Calculated properties

Q: What does r²SCAN+rVV10 give for TiCl4 adsorbed on GaN(0001), with H on three in four of the top Ga atoms (adsorbed as the whole molecule, 0.95 per square nanometre) (remark: not checked against measurements; the slab has an unscreened polarization field; a bond of the surface opens)?
A: The E_slab+ads − E_slab − E_ads,free is -1.90 eV.

Q: What does RPBE-D3//r²SCAN+rVV10 give for SiPh(OMe)3 adsorbed on amorphous SiO2 with 4.1 OH per nm² (adsorbed as the whole molecule, 0.69 per square nanometre) (remark: the same calculation in r2SCAN+rVV10 missed its lab check; one small patch, and a learned potential made the glass; the surface is metastable, as it has a lower form)?
A: The E_slab+ads − E_slab − E_ads,free is -1.37 eV.

Q: What does r²SCAN+rVV10 give for TaF5 on Si(100)(2×1) with a single OH and a single H on each dimer, the OH groups aligned on one side of the row (adsorbed as the whole molecule, 0.85 per square nanometre) (remark: not checked against measurements; counts from the monomer, though the vapour can be largely dimers)?
A: The E_slab+ads − E_slab − E_ads,free is -1.52 eV.

Task: estimate the rev-vdW-DF2 result for CH3C(O)NCH2* on Cu(111) (remark: this method missed its lab check).
Answer: chemisorption or physisorption energy (negative if bound) -1.32 eV and formation energy relative to CH4(g), NH3(g), H2O(g) and H2(g) 3.63 eV

Q: What does rev-vdW-DF2 give for MoOF3* on Mo(111) (remark: this method missed its lab check; some starts fell apart, so it may be short-lived)?
A: The chemisorption or physisorption energy (negative if bound) is -5.64 eV and the formation energy taking Mo(s), HF(g), H2O(g) and H2(g) as the reference states is -5.57 eV.

Task: estimate the RPBE-D3//r²SCAN+rVV10 result for SiH3(NiPr2) adsorbed on Ge(100)-(2×1), with one H on each dimer atom (coverage 0.78 per nm², intact) (remark: not checked against measurements).
Answer: E_slab+ads − E_slab − E_ads,free -0.44 eV

Task: estimate the RPA+rSE@PBEsol//r²SCAN+rVV10 result for Hf(NMe2)4 adsorbed on amorphous Si3N4 with 4.3 NH2 and 4.3 NH per nm² (adsorbed as the whole molecule, 0.86 per square nanometre) (remark: not checked against measurements; one small patch, and a learned potential made the glass; the surface is metastable, as it has a lower form; a bond of the surface opens).
Answer: E_slab+ads − E_slab − E_ads,free -1.73 eV

Q: What does ωB97M-V//r²SCAN+rVV10 give for aniline adsorbed on fluorinated monoclinic HfO2(-111), with 18.3 F per nm² (adsorbed as the whole molecule, 0.76 per square nanometre) (remark: not checked against measurements; the surface is metastable, as it has a lower form; a bond of the surface opens)?
A: The E_slab+ads − E_slab − E_ads,free is -1.69 eV.

Q: What does RPBE give for atomic S adsorbed on H-covered Ru(0001) (1 ML H in fcc sites) (0.99 adsorbates per nm²) (remark: not checked against measurements)?
A: The E_slab+ads − E_slab − E_ads,free is -3.74 eV.

Q: What does rev-vdW-DF2//r²SCAN+rVV10 give for TiCl4 on the bare In2O3(111) surface, bixbyite structure (adsorbed as the whole molecule, 0.56 per square nanometre) (remark: not checked against measurements; partly dissociated, with a bond stretched by over 18%; at best metastable, as a reacted form is lower in r2SCAN+rVV10; a bond of the surface opens)?
A: The E_slab+ads − E_slab − E_ads,free is -1.95 eV.

Task: estimate the HSE06-D3//r²SCAN+rVV10 result for NH3 adsorbed on bare Si0.5Ge0.5(100), with buckled dimers (p(2×2)) (coverage 0.82 per nm², intact) (remark: the same calculation in r2SCAN+rVV10 missed its lab check; one random arrangement of the alloy).
Answer: E_slab+ads − E_slab − E_ads,free -1.57 eV

Task: estimate the RPBE-D3//r²SCAN+rVV10 result for Hf(NMe2)4 adsorbed on fluorinated monoclinic ZrO2(-111), with 18.0 F per nm² (adsorbed as the whole molecule, 0.75 per square nanometre) (remark: not checked against measurements; the surface is metastable, as it has a lower form; a bond of the surface opens).
Answer: E_slab+ads − E_slab − E_ads,free -1.87 eV